With rev-vdW-DF2, we obtain for IrF4 adsorbed on Ir(111) a zero-point energy change on adsorption of 0 eV, a net Bader charge on the adsorbate of -0.91 e, a work function change on adsorption (one adsorbate per 1.03 nm²) of 0.59 eV and a highest harmonic wavenumber of the adsorbate of 579 cm-1.
Calculations on the cyclic adsorbate cyclo[CH2CH2CH2CHCH] on a Ru(10-11) slab with rev-vdW-DF2 yield a zero-point energy change on adsorption of -0.05 eV, a net Bader charge on the adsorbate of -0.32 e, a work function change on adsorption (one adsorbate per 0.93 nm²) of -0.79 eV and a highest harmonic wavenumber of the adsorbate of 3002 cm-1.
With rev-vdW-DF2, we obtain for SiCl3I adsorbed on Si-terminated t-MoSi2(112) a zero-point energy change on adsorption of 0.02 eV, a net Bader charge on the adsorbate of -0.04 e, a work function change on adsorption (one adsorbate per 1.24 nm²) of -0.04 eV and a highest harmonic wavenumber of the adsorbate of 575 cm-1.
With rev-vdW-DF2, we obtain for N2H4 on the (111) surface of molybdenum a zero-point energy change on adsorption of 0.05 eV, a net Bader charge on the adsorbate of -0.05 e, a work function change on adsorption (one adsorbate per 1.2 nm²) of -0.82 eV and a highest harmonic wavenumber of the adsorbate of 3304 cm-1.
With rev-vdW-DF2, we obtain for SiI2 adsorbed on Si/Ti-terminated C54-TiSi2(131) (axes a < b < c) (remark: some starts fell apart, so it may be short-lived) a zero-point energy change on adsorption of 0.03 eV, a net Bader charge on the adsorbate of -0.45 e, a work function change on adsorption (one adsorbate per 1.11 nm²) of 0.50 eV and a highest harmonic wavenumber of the adsorbate of 333 cm-1.
Calculations on Si2Cl6 on Si-terminated CoSi2(111) with rev-vdW-DF2 yield a zero-point energy change on adsorption of 0.02 eV, a net Bader charge on the adsorbate of -0.06 e, a work function change on adsorption (one adsorbate per 1.12 nm²) of -0.12 eV and a highest harmonic wavenumber of the adsorbate of 585 cm-1.
With rev-vdW-DF2, we obtain for SiH3Br on Si-terminated Mo5Si3(110) a zero-point energy change on adsorption of -0.01 eV, a net Bader charge on the adsorbate of -0.40 e, a work function change on adsorption (one adsorbate per 1.01 nm²) of 0.08 eV and a highest harmonic wavenumber of the adsorbate of 2139 cm-1.
With rev-vdW-DF2, we obtain for HCN adsorbed on W(110) a zero-point energy change on adsorption of 0.06 eV, a net Bader charge on the adsorbate of -1.43 e, a work function change on adsorption (one adsorbate per 1.14 nm²) of -0.18 eV and a highest harmonic wavenumber of the adsorbate of 2943 cm-1.
Calculations on CH3N(CH3)CH2C(CH3)O adsorbed on the (010) surface of NiSi with mixed Ni/Si termination (lattice parameters b < a < c) with rev-vdW-DF2 yield a zero-point energy change on adsorption of 0.09 eV, a net Bader charge on the adsorbate of -1.31 e, a work function change on adsorption (one adsorbate per 1.16 nm²) of -0.97 eV and a highest harmonic wavenumber of the adsorbate of 3057 cm-1.
With rev-vdW-DF2, we obtain for Al(CH3CH(CH2)CH3)2(acac) adsorbed on Al/Sc-terminated Al3Sc(111) (acac: acetylacetonate) a zero-point energy change on adsorption of -0.06 eV, a net Bader charge on the adsorbate of -1.75 e, a work function change on adsorption (one adsorbate per 2.03 nm²) of -0.54 eV and a highest harmonic wavenumber of the adsorbate of 3063 cm-1.
Calculations on Hacac adsorbed on Pt(111) (Hacac: acetylacetone (enol)) with rev-vdW-DF2 yield a zero-point energy change on adsorption of 0.01 eV, a net Bader charge on the adsorbate of -0.01 e, a work function change on adsorption (one adsorbate per 1.29 nm²) of -0.95 eV and a highest harmonic wavenumber of the adsorbate of 3041 cm-1.
Calculations on cyclo[CH2CH2CH2CH2CH2CH2] adsorbed on Rh(211) with rev-vdW-DF2 yield a zero-point energy change on adsorption of -0.09 eV, a net Bader charge on the adsorbate of 0.04 e, a work function change on adsorption (one adsorbate per 1.07 nm²) of -0.63 eV and a highest harmonic wavenumber of the adsorbate of 2971 cm-1.